Within HSE03, monoclinic Ga₅AlP₂NAs₃ (Pm) (remark: doubtful: it includes the strain energy of another functional's geometry) is found to have an E_mix (ref. Ga₅AlP₃As₃ and Ga₅AlN₃As₃, both Pm) of 47.00 meV atom⁻¹.